We ran r2SCAN meta-GGA on tetragonal Sr4Pt4Si (No. 86) and found that its density of states at the Fermi level is 0.42 per eV per atom.
We ran r2SCAN meta-GGA on hexagonal Pd6Ag2Ge (No. 189) and found that its density of states at the Fermi level is 0.33 per eV per atom.